At the ωB97X-D3(BJ) level, the gas-phase abstraction CoH(PF3)4 + H → Co(PF3)4 + H2 shows a Hirshfeld charge on the Co in the first product of -0.24 e, a H-H distance (new bond in the second product) of 0.76 Å and a H-H Mayer bond order (new bond in the second product) of 1.00.